Computed values

Pd₃Sb₂Se₂ (P3̄m1) by DFT (r2SCAN) → net magnetic moment μ 0.00 μ_B/atom
Hg2CdCl6 (P-31m), (0001) surface by r²SCAN+rVV10 → surface energy γ 0.11 J/m2
dysprosium protactinium oxide DyPaO₄ (P4/mmm) by DFT (r2SCAN) (remark: 4f levels left out) → calculated minimum direct energy gap 3.07 eV
erbium lutetium chloride ErLuCl₆ (Amm2) by r²SCAN+rVV10 → formation energy per atom -2.64 eV per atom
silver beryllium bromide Ag₂BeBr₄ (Fd3̄m) by r²SCAN+rVV10 → ρ_calc 5.41 g/cc, decomposition energy ΔE_d (compound minus competing phases) 51 meV per atom, crystal binding energy relative to isolated atoms 2.99 eV per atom
Hg₃PCl₃ (P3̄m1) by r²SCAN+rVV10 (remark: without LO-TO splitting) → ω_max(Γ) 397 cm-1
cubic Pb₂MgWO₆ by r²SCAN+rVV10 → ρ_calc 9.53 g/cc, decomposition energy ΔE_d (compound minus competing phases) 11 meV per atom, crystal binding energy relative to isolated atoms 5.49 eV per atom [measured: Pb2MgWO6 (C2221): density 9190 kg/m³]
palladium phosphide Pd₆P (I4/mmm), (116) surface plane by DFT (r2SCAN) → surface energy γ 1.57 J/m2
W₂O₅Cl₂ (C2/m) by r²SCAN+D4 → ρ_calc 5.55 g/cc
H|Ge1Si1|Br at −1.5% strain with 17×10¹² holes per cm² by Quantum ESPRESSO (PBE, charged gate) → Stark shift of the band gap 36 meV, capacitive equivalent oxide thickness (CET) 1.67 nm
Sc-Mn-Al compound ScMn₄Al₈ (I4/mmm) by DFT (r2SCAN) → ρ_calc 4.10 g/cc, decomposition energy ΔE_d (compound minus competing phases) 17 meV per atom, crystal binding energy relative to isolated atoms 3.86 eV per atom, DOS at the Fermi level 0.28 per eV per atom
gallium iodide GaI (Fm3̄m) by r²SCAN+rVV10 → net magnetic moment μ 0.00 μ_B/atom
KLiNb2O4 (P-3m1) by DFT (r2SCAN) → fractional area of the dominant set of symmetry-equivalent faces on the Wulff polyhedron 57 %, elongation of the Wulff shape 1, Wadell sphericity of the Wulff polyhedron 0.76
cubic SnWO₄, start: r²SCAN by G0W0@r²SCAN → smallest direct energy gap from single-shot GW with r²SCAN orbitals and eigenvalues 5.73 eV, minimum direct gap minus fundamental gap from G0W0 on top of r2SCAN 0.01 eV [measured: band gap 2.6 eV (β, cubic)]
PbSnO3 (R-3) by r²SCAN+rVV10 → CBM effective mass 1.19 m_e
LaSbSe (P4/nmm), neutral V(Se), Se-rich limit by r²SCAN+rVV10 → formation energy E_f 3.89 eV
CdPbSb₂P₁₂ (Pnma) by hybrid DFT (HSE06) → calculated band gap 1.03 eV
zirconium titanium arsenide ZrTiAs (I4/mmm) by DFT (r2SCAN) → calculated band gap 0.00 eV
Re-Mn-Ni compound ReMn₂Ni₃ (P4/mmm) by DFT (PBE) → cell volume per atom 12.2 A^3/atom
Mn-Au compound MnAu₄ (I4/m) by DFT (r2SCAN) → ρ_calc 16.42 g/cc, decomposition energy ΔE_d (compound minus competing phases) -17 meV per atom, crystal binding energy relative to isolated atoms 3.58 eV per atom, DOS at the Fermi level 0.29 per eV per atom [measured: density 16.7 g/cm³ (ordered tetragonal)]
manganese tin carbide Mn₃SnC (Pm3̄m) by DFT (r2SCAN) → bulk modulus B 94 GPa, rigidity modulus 61 GPa, Young's modulus E 151 GPa
zirconium platinum gallium antimonide Zr₂Pt₂GaSb (Pmc2₁) by DFT (r2SCAN) (remark: the magnetic order is undecided) → net magnetic moment μ 0.09 μ_B/atom
sodium lithium oxide NaLiO₂ (P6₃/mmc) by DFT (r2SCAN) → ρ_calc 2.56 g/cc, decomposition energy ΔE_d (compound minus competing phases) -28 meV per atom, crystal binding energy relative to isolated atoms 3.48 eV per atom
Hf-Mo-Tc compound HfMoTc₂ (Fm3̄m), (111) surface plane by r²SCAN+rVV10 → surface energy γ 3.45 J/m2
sodium magnesium hydride NaMgH₃ (Pnma), element: H, temperature: 600, vacancies: 2 by PET-MAD, by classical dynamics → base-10 logarithm of the hydrogen tracer diffusivity D* (or its upper bound) at 600 K and 2% vacancies on the H sublattice, by MD using a universal MLIP -6.03 cm²/s, log₁₀ of the MD-simulated 600 K H ionic conductivity σ (H vacancy fraction 2%, universal MLIP, may be an upper limit) -0.63 S/cm, H diffusion activation energy E_a (2% of H sites vacant, MD with a universal MLIP) 0.27 eV
In displaced from its lattice site in InAs at −2.5% strain by PBEsol with the dimer method → return barrier 0.542 eV
lanthanum thorium lead antimonide LaThPbSb (R3m) by DFT (r2SCAN) → formation energy per atom -0.99 eV per atom
3C-SiC (thickness 6 µm, doping 1e16 cm⁻³) by VASP (PBE) (remark: an upper limit) → log₁₀ of the tunnelling current density J_t at the breakdown voltage -20 A/cm²
ZrS2 (P63mc) by r²SCAN+D4 → ρ_calc 3.66 g/cc, decomposition energy ΔE_d (compound minus competing phases) -54 meV per atom [measured: ZrS2 (hexagonal, P-3m1): density 3.82 g/cm³ (theoretical density)]
Zr₄P₅Se₃ (P4mm) by r²SCAN+rVV10 → ρ_calc 5.85 g/cc, decomposition energy ΔE_d (compound minus competing phases) 27 meV per atom, crystal binding energy relative to isolated atoms 5.41 eV per atom, DOS at the Fermi level 0.24 per eV per atom
ZnSb2O4 (P42/mbc) by r²SCAN+rVV10 → ρ_calc 5.82 g/cc, decomposition energy ΔE_d (compound minus competing phases) -10 meV per atom, crystal binding energy relative to isolated atoms 4.19 eV per atom
barium gold silicide BaAuSi (P6₃/mmc) by r²SCAN+rVV10 → net magnetic moment μ 0.00 μ_B/atom